wurtzite GaN (P63mc), Tc on Ga's site, charge +2, spin 1, about C3v symmetry, nucleus: Ga with 4 N at 1.92 to 2.02 Å, 3.24 Å from the atom with the most spin, mean of 6 alike by DD-PBE0 on HSE06 geometries => nuclear quadrupole coupling constant (NQCC) of gallium-69 28.3 MHz, Voronoi atomic spin population ρ 0.013 electrons
beta-gallium sesquioxide (C2/m), complex formed by Cl at the O position and N at the O position, charge +1, spin 1/2, on the O site with 3 Ga at a mean 1.91 Å and the O site with 3 Ga at a mean 1.87 Å, about C1 symmetry, nucleus: Ga with 3 O at 1.83 to 1.86 Å and 1 N at 1.89 Å, 1.89 Å from the atom with the most spin by DD-PBE0 on HSE06 geometries => nuclear quadrupole coupling constant (NQCC) of gallium-69 15.4 MHz, Voronoi atomic spin population ρ -0.001 electrons